First-principles data

When interstitial C near the interface of nitrided SiO2 on 4H-SiC(11-20) (0.1 Å into the amorphous SiO2 from interface 2, bonded to 1 H + 1 N + 1 Si at charge +2, bonded to 1 O + 2 Si at charge -2, Fermi level at the VBM of 4H-SiC, against graphite) is calculated with HISS (remark: one site in one model; the defect moves or rebonds away from this site; not checked against measurements), the ΔEf, charge state +2 is 2.43 eV, the ΔEf, charge state +1 is 2.85 eV and the ΔEf, charge state 0 is 3.31 eV.
We ran RPBE//rev-vdW-DF2 on SiH3SiH2* on Co/Si-terminated CoSi(100) bearing 1.3 pre-adsorbed N,N′-diisopropylacetamidinate (iPr-amd) ligands per nm² (1.56 nm² cell, iPr-amd: N,N'-diisopropylacetamidinate) (remark: the same calculation in rev-vdW-DF2 missed its lab check on clean surfaces) and found that its formation energy (reference species: SiH4(g), H2(g)) is -1.13 eV.
When a Si vacancy near the interface of HfO2/SiO2 on Si0.5Ge0.5(001) strained to Si (7.4 Å into the Si0.5Ge0.5 from interface 1, the upper (001) face of Si0.5Ge0.5 against SiO2, at a site bonded to 4 Si, Fermi level at the VBM of Si0.5Ge0.5, against Si) is calculated with HSE (remark: one site in one model; a nearby site is lower; a lower state of another sort isn't counted; not converged with the cell's size; not checked against measurements), the ΔEf, charge state -1 is 3.93 eV.
We ran r2SCAN+rVV10//rev-vdW-DF2 on Ru(cymene) adsorbed on Ru(10-15) precovered with 8.9 O per nm² (1.69 nm² cell, cymene: p-cymene) (remark: the same calculation in rev-vdW-DF2 missed its lab check on clean surfaces; the layer has a lower arrangement that the search missed; the search may have missed a lower arrangement of the layer) and found that its formation energy with Ru(s), CH4(g) and H2(g) as reference states is 6.85 eV.
When O vacancy near the amorphous La2O3/amorphous HfO2 interface (d = 0.4 Å from interface 2 into a-La2O3, first shell 1 Hf / 3 La, EF = EV (a-La2O3), μ ref. O2 molecule) is calculated with r²SCAN (remark: one site in one model; not checked against measurements), the ΔEf, charge state +1 is 3.51 eV and the ΔEf, charge state 0 is 6.65 eV.
When a Si vacancy near the interface of SiO2 on relaxed Si0.5Ge0.5(001) (3.3 Å into the Si0.5Ge0.5 from interface 2, at a site bonded to 2 Ge + 2 Si, Fermi level at the VBM of Si0.5Ge0.5, against Si) is calculated with HSE (remark: one site in one model; a nearby site is lower; a lower state of another sort isn't counted; includes a wider rearrangement of the stack; not checked against measurements), the ΔEf, charge state 0 is 3.32 eV.
We ran r²SCAN on F on O's site in amorphous InGaZnO4 of low density (5.24 g/cm³) (at an O site originally bonded to Zn at 1.99 Å, Zn at 2.00 Å, In at 2.05 Å, In at 2.16 Å, Fermi level at the conduction band minimum, against ½F2 and ½O2) (remark: a learned potential made the glass; not checked against measurements; one site in one model; includes a lasting rearrangement of the glass) and found that its ΔEf (charge +1) is -1.47 eV.
When zinc substituting for aluminum near the interface of amorphous Al2O3 on amorphous InGaZnO4 (0.4 Å into the amorphous Al2O3 from interface 2, at a site bonded to 4 O, Fermi level at the VBM of amorphous InGaZnO4, against hcp Zn and fcc Al) is calculated with r²SCAN (remark: one site in one model; not checked against measurements), the ΔEf, charge state -1 is 6.40 eV.
When an O vacancy near the interfaces of ZrO2 over SiO2 on Si(001) (2.7 Å into the amorphous SiO2 from interface 3, the second interface of SiO2 with ZrO2, at a site bonded to 1 Si + 1 Zr, Fermi level at the VBM of Si, against O2 molecules) is calculated with r²SCAN (remark: one site in one model; not checked against measurements), the ΔEf, charge state +1 is 6.15 eV and the ΔEf, charge state 0 is 6.37 eV.
We ran HSE06 (relaxed in HSE06) on a substitutional H on an O site in amorphous indium tungsten oxide (In/W = 5/1) (mean over sites, EF = Ec, versus ½O2 and ½H2) (remark: a learned potential made the glass; not checked against measurements; single trapped electrons weren't searched, and may be lower in hybrids; some of its traps are shallow in r2SCAN, and may ionise in a larger cell) and found that its ΔEf (charge -1) is 4.00 eV.
We ran HISS on interstitial oxygen close to the interface of amorphous Al2O3 with the (001) face of In2O3 in the bixbyite structure (0.0 Å into the amorphous Al2O3 from interface 2, bonded to 2 Al + 1 O at charge +2, bonded to 4 In at charge -2, Fermi level at the VBM of bixbyite In2O3, against O2 molecules) (remark: one site in one model; not checked against measurements) and found that its ΔEf, charge state +1 is -0.25 eV and its ΔEf, charge state 0 is 1.16 eV.
When cyclo[C(CHC)CHCHCHCH] adsorbed on Al/Ru-terminated RuAl(110) is calculated with rev-vdW-DF2 (remark: this method missed its lab check), the formation energy (reference species: CH4(g), H2(g)) is 6.62 eV.